Calculated properties

HSE12s gives half-Heusler TmPtSb a density of electronic states g(E) within roughly 0.2 eV on either side of the Fermi level of 2.772 states/eV per atom, a spin polarization P close to the Fermi level of -99.39 % and a largest local spin magnetic moment μ_spin of 1.993 μ_B.
r2SCAN predicts that ScPd6Sb (P4/mmm) has a density of electronic states g(E) within roughly 0.4 eV on either side of the Fermi level of 0.405 states/eV per atom.